With PBE0-D3(BJ)//ωB97X-D3(BJ), we obtain for the gas-phase dissociative ionization e⁻ + La(NH2)(OEt)2 → La(NH2)(OEt) + OEt⁺ (rearranged) + 2 e⁻ (remark: not checked against measurements) a thermochemical threshold energy at 0 K of 10.84 eV.
With hybrid DFT (HSE06), we obtain for Sc on Si's site next to interstitial F in 4H-SiC (space group P63mc) (4H polytype, charge -1, spin 1/2, on the quasi-cubic site of Si, about C1 symmetry, nucleus: F with 3 Si at 1.88 to 2.14 Å and 1 Sc at 2.11 Å, part of the defect, 2.21 Å from the atom with the most spin) (remark: this charge is never the stable one; in a test radical the isotropic part was over 25% off the all-electron value) a principal ¹⁹F hyperfine value (smallest in size) of 4.55 MHz, a principal ¹⁹F hyperfine value (middle in size) of 7.31 MHz, a principal ¹⁹F hyperfine value (largest in size) of 123 MHz and a core-polarization part of the isotropic ¹⁹F hyperfine coupling of -23.8 MHz.
With r2SCAN+rVV10, we obtain for the reaction Ge-Ge + CH3OH → Ge-OCH3 + H-Ge of one molecule with one Ge-Ge bond in amorphous phase of GeSe (selected typical bond: 2.72 Å, target Ge coordination: 2 Se and 1 Ge, leaving Ge coordination: 2 Se and 2 Ge, angles to the bond at the leaving atom: 114°, 115°, 127°) (remark: this method missed its lab check on reaction energies; a learned potential made the glass; includes a lasting rearrangement of the glass) a reaction energy (from the free gas and the empty glass, negative if favourable) of 1.05 eV.
Calculations on Zn dissolved in MoP (space group P$\bar{6}$m2, #187) (chemical potentials bounded by the elemental phases or spontaneous vacancy formation, competing compounds not considered) with optB86b-vdW on r2SCAN geometries (remark: the same calculation in r2SCAN missed its lab check; this route is in doubt) yield an equilibrium activation energy of diffusion by Mo vacancies, from its most stable site (Mo-rich) of 7.87 eV and an equilibrium activation energy of diffusion by Mo vacancies, from its most stable site (P-rich) of 4.45 eV.
Calculations on a boron-for-arsenic substitution ($\mathrm{B_{As}}$) in ordered In$_{0.25}$Al$_{0.75}$As (space group P$\bar{4}$3m, #215) (alloy with ordered site occupancies) with hybrid DFT (HSE06) yield a highest stable charge of 0.00 e and a lowest stable charge of -2 e.
With r2SCAN+rVV10, we obtain for Mg-doped polar orthorhombic Hf$_{0.75}$Zr$_{0.25}$O$_2$ (Pca2₁) with Mg on 3.12% of cation sites and charge-compensating vacancies on 1.56% of O sites (zero external stress, single Hf$_{23}$Zr$_8$MgO$_{63}$ SQS cell, concerted ferroelectric switching via tetragonal geometry) a volume per cation site (at the transition state) of 33.28 Å³ and a calculated band gap (at the transition state) of 4.49 eV.
Calculations on an antimony-for-silicon substitution ($\mathrm{Sb_{Si}}$) in CoSi$_2$ (space group Fm$\bar{3}$m, #225) (chemical potentials bounded by the elemental phases or spontaneous vacancy formation, competing compounds not considered) with optB86b-vdW on r2SCAN geometries (remark: not checked against measurements) yield a solution energy (Co-rich, Sb from bulk Sb) of 1.01 eV and a solution energy (Si-rich, Sb from bulk Sb) of 1.68 eV.
With r2SCAN on HSE06 geometries, we obtain for a chlorine–carbon defect pair ($\mathrm{Cl_{O}}$–$\mathrm{C_{Al}}$) in α-Al$_2$O$_3$ (space group R$\bar{3}$c, #167) (charge +1, spin 1/2, about C1 symmetry, nucleus: O with 1 C at 1.35 Å and 2 Al at 1.87 to 2.17 Å, 1.35 Å from the atom with the most spin) (remark: in a test radical the isotropic part was over 25% off the all-electron value) an isotropic ¹⁷O hyperfine coupling a of -30.6 MHz and an axial ¹⁷O hyperfine coupling b (A∥ = a + 2b) of -10.7 MHz.
Calculations on the aqueous cleavage of the Si-O bond of Si(CH2Cl)(CH3)2-OSiH3 (a cluster model of a silylated oxide or low-k film) by HF2⁻ (3 further explicit waters, etchant at 1 mol/L, associative path) with PBE0-D3(BJ)/SMD//B3LYP-D4 (remark: this method missed its lab check; in ωB97M-V/SMD it lies below a neighboring minimum, so is no barrier from that side) yield a Gibbs energy of the second transition state relative to the separated reactants (Si-O breaks and H transfer, 25 °C) of 79.4 kJ/mol.
Calculations on I41/amd TiO$_2$ (anatase) as a freestanding (101) slab 6 cation layers thick (bare 2×1 supercell of 39 Å² with 1 Ge substituting for Ti, dopants in cation layer 2 from the surface) with one-shot HSE06 on r2SCAN+rVV10 orbitals and geometries (remark: not checked against measurements) yield a solution energy (taking up rutile GeO2 and giving off rutile TiO2) of 0.362 eV per Ge.
Calculations on the elementary reaction WOCl$_4$* → WCl$_4$* + O* on Si-terminated WSi$_2$(112) (tetragonal phase) at a preadsorbed Si coverage of 14.5 nm⁻² (simulation cell of 1.24 nm² in the surface plane) with optB88-vdW//rev-vdW-DF2 (remark: this method puts whole depositions too far uphill; the surface itself rearranges; the layer rearranges into a lower form than its reference; an adsorbed state may be short-lived; the search may have missed a lower arrangement of the layer) yield a reaction energy (each species adsorbed separately) of -1.37 eV.
With r2SCAN on HSE06 geometries, we obtain for an indium-vacancy complex ($\mathrm{V_{Ge}}$–$\mathrm{In_{Ge}}$) in Ge (at the measured lattice, charge -2, spin 1/2, about C2h symmetry, nucleus: Ge with 4 Ge at 2.45 to 2.48 Å, 4.16 Å from the atom with the most spin, mean of 4 alike) (remark: probably depends on the cell's size; sensitive to the k-mesh) a net spin on the atom (in its Voronoi cell) of 0.011 electrons.
Calculations on HMe-amd adsorbed on Al-terminated NiAl(100) (HMe-amd: N,N'-dimethylacetamidine) with r2SCAN+rVV10//rev-vdW-DF2 (remark: the same calculation in rev-vdW-DF2 missed its lab check) yield an adsorption energy (negative if bound) of -3.46 eV and a formation energy (against CH4(g), NH3(g) and H2(g)) of 1.68 eV.
Calculations on Au at the Σ13 (510)[001] symmetric tilt grain boundary in bcc Mo (one solute atom per 0.76 nm²) with RPBE (remark: only its sign in r2SCAN was checked against measurements) yield a Rice-Wang change in the work of separation per solute atom (negative if embrittling) (solute at its most stable site on either fracture surface) of -1.31 eV.
With r2SCAN+rVV10, we obtain for the reaction AsH2C(CH3)3(g) + CH3* → AsHC(CH3)3* + CH4(g) (exchange with a surface group; the molecule's H atom bonds to the surface group's C atom, and the rest of the molecule stays on the surface) at a surface In atom on otherwise clean InP(111)A-2x2 (adjacent P-H group, surface supercell of 1.80 nm²) (remark: not checked against measurements) an adsorption energy before reaction (negative if bound) of -0.84 eV, a reaction energy (from the separated reactants to the separated products) of -1.24 eV, a reaction energy (from the separated reactants to the adsorbed products, before desorption) of -1.45 eV and a desorption energy of the gaseous product of 0.20 eV.
With RPBE//rev-vdW-DF2, we obtain for WCl$_5$(g) + 5/2 CH$_3$OH(g) → W(s) + 5/2 HCHO(g) + 5 HCl(g) (remark: this method missed its lab check, putting depositions too far uphill) an electronic reaction energy of 3.24 eV, a reaction free energy with each gas at 1 bar (200 °C) of 0.09 eV, a reaction free energy with each gas at 1 bar (300 °C) of -0.42 eV and a reaction free energy with each gas at 1 bar (400 °C) of -0.94 eV.
With DFT (r2SCAN), we obtain for a vacancy–zinc defect pair ($\mathrm{V_{P}}$–$\mathrm{Zn_{Ga}}$) in GaP (charge-state-specific ground-state geometry) (remark: not checked against measurements) a lowest principal value of the elastic dipole (positive if it expands the crystal) (charge +2, Fermi level at the valence band top) of 7.5 eV, a middle principal value of the elastic dipole (positive if it expands the crystal) (charge +2, Fermi level at the valence band top) of 10.2 eV and a highest principal value of the elastic dipole (positive if it expands the crystal) (charge +2, Fermi level at the valence band top) of 10.2 eV.
Calculations on an O atom (bonded to 2 In and 1 Ga; to 3 In and 1 Ga without the defect; 3.57 Å from the defect) at an O vacancy (charge +2; the missing O was bonded to 2 In and 1 Ga; nearest metals Ga at 2.0 Å, In at 2.3 Å, In at 2.6 Å, Ga at 2.9 Å and Ga at 3.7 Å) in amorphous In-Ga mixed oxide with a molar In-to-Ga ratio of 2:1 with DFT (r2SCAN) (remark: such values missed their lab check; a learned potential made the glass) yield a quadrupole coupling C_Q of ¹⁷O of 4.37 MHz and a field-gradient asymmetry η of 0.62.
With RPBE, we obtain for Co-for-Si substitution at the (131) twin interface in TiSi$_2$ with the C54 structure (area per solute 0.73 nm², axis convention a < b < c) (remark: not checked against measurements) a segregation energy from a substitutional site in bulk TiSi2 (negative if bound) (most stable site) of -1.29 eV.
Calculations on an Al atom (bonded to O and 2 C, and to F of the surface) of intact adsorbed AlMe2(OiPr) on Si(100)-(2×1):F with F–Si–Si–F dimers (areal coverage of 0.85 per square nanometer) with r2SCAN ΔSCF on r2SCAN+rVV10 geometries (remark: its lab check passed, but had no case like this; its calibration, in a metal, may not carry over; at best metastable, as a reacted form is lower) yield a core-level Al 2p3/2 binding energy (from the vacuum level of the adsorbate-free surface, calibrated to one measured line) of 80.33 eV.
With r2SCAN-D4//ωB97X-D3(BJ), we obtain for the gas-phase dissociation La(NH2)(OiPr)2 → La(NH2)(OiPr) + OiPr (remark: not checked against measurements) a bond dissociation energy at 0 K of 4.51 eV.
Calculations on Li on Al's site in Al8SbAs7 (space group F-43m) (an ordered alloy, on the 16e site with 4 As neighbours at a mean 2.48 Å, with the pure elements as reservoirs) with hybrid DFT (HSE06) (remark: not checked against measurements) yield a formation energy with Fermi level in mid gap of 1.39 eV, a most stable charge with Fermi level in mid gap of -2 e, a formation energy with Fermi level at valence band top (charge -1) of 2.63 eV and a formation energy with Fermi level at valence band top (charge -2) of 3.05 eV.
Calculations on vacancy-mediated hafnium diffusion in Ni$_3$Si (space group Pm$\bar{3}$m, #221) (Hf substituting for Ni together with an Ni vacancy as the initial state, whose lowest-energy solute-vacancy complex places Hf on an Si site) with DFT (r2SCAN) (remark: not checked against measurements; an upper bound; activation energies built on it missed their lab check) yield a migration barrier (in all three dimensions) of 1.34 eV and a top of the highest hop in which the guest moves (above the lowest guest-vacancy pair) of 0.18 eV.
With r2SCAN + Landauer transport, we obtain for the fcc Rh Σ9 (221)[1$\bar{1}$0] symmetrical tilt grain boundary containing Ta (dopant on Rh site, 1.15 dopant atoms/nm²) (remark: this method missed its lab check on pure metals' clean boundaries; may not be converged) a specific resistance added to the clean boundary's of 0.051 fΩ m², a specific resistance of 0.455 fΩ m², a mean electron reflection probability of 50.7 % and a Landauer conductance per area of 1.113 ×10¹⁵ S/m².